DFT results

orthorhombic CaLaPt (Pnma, orthorhombic) by r2SCAN => formation energy -0.85 eV/atom
alpha-copper indium diselenide by r2SCAN => formation energy -0.56 eV/atom [measured: formation enthalpy -200 kJ/mol]
cubic NiGa₂ (Fm3̄m, cubic) by r2SCAN => formation energy -0.32 eV/atom
orthorhombic BaSm₂S₄ (Pnma, orthorhombic) by r2SCAN+rVV10 => formation energy -2.48 eV/atom